Computed values

DFT (r2SCAN) gives Cu3K2Ge5O14 (space group P-1) an elastic constant C44 of 30.5 GPa, an elastic constant C55 of 40.9 GPa, an elastic constant C66 of 29.4 GPa, an elastic constant C14 of -9.6 GPa, an elastic constant C15 of -7.5 GPa and an elastic constant C16 of -14.6 GPa.

r2SCAN+rVV10 predicts that GaSc6Te5 (space group C2/m) has a real part of the dielectric function at 633 nm of 3.6 and an imaginary part of the dielectric constant at a wavelength of 633 nm of 9.8.

r2SCAN+rVV10 shifted to the HSE06 gap predicts that Rb3As (space group P63/mmc) has a calculated optical absorption onset relative to Eg of 0.23 eV, an optical absorption edge at 10 μm⁻¹ (direct transitions only) of 1.70 eV, a direct optical absorption coefficient α at λ = 589 nm of 19 per μm and an ideal solar cell efficiency η (thickness L = 0.5 μm, direct absorption) of 8.4 %.

DFT (r2SCAN) gives SnTa2 (space group I4/mmm) a partial DOS of Ta 5d states at EF per eV and Ta atom of 0.49, a partial DOS of Sn 5s states at EF per eV and Sn atom of 0.016 and a partial DOS of Sn 5p states at EF per eV and Sn atom of 0.062.